Computed values

Task: estimate the LDA on r2SCAN+rVV10 geometries result for Mg(Hf) substitutional point defect at the 180° domain wall with (010) wall plane in FE orthorhombic Pca2_1 Hf0.5Zr0.5O2 (with the tetragonal pattern reversed and the polar layers in register, which is locally Pbca, cations ordered in planes that alternate along c, charge -2, defect at (0, 0, 0) of the non-polar parent's cell, one defect per 53 Å² of wall) (remark: not checked against measurements; uncorrected for its images' field, which can attract the wall).
Answer: defect binding energy at the domain wall, where positive values favour binding 0.035 eV and absolute value of the defect energy difference between the two domains 0.001 eV